{"formula": "(110)-oriented Zr2AuAg surface", "sg": "P4mm, No. 99", "case": "4.9 Å film", "xc": "r2SCAN", "surface energy per unit area [J m⁻²]": 1.54}
{"formula": "(101)-oriented Ti3WNi2 surface", "sg": "P4/mmm, No. 123", "case": "11.7 Å film", "xc": "HSE06", "calculated Eg [eV]": 0.00}
{"formula": "Mg2Ga2Al3", "sg": "C2/m", "case": "(100) surface, 14.2 Å film", "xc": "r2SCAN", "WF [eV]": 4.02}
{"formula": "(11-20)-oriented C40 titanium disilicide surface", "sg": "P6222, No. 180", "case": "8.6 Å film", "lab value": "TiSi2 (Fddd): work function 4 eV (approximate mid-value of reported values)", "xc": "HISS", "WF [eV]": 4.07}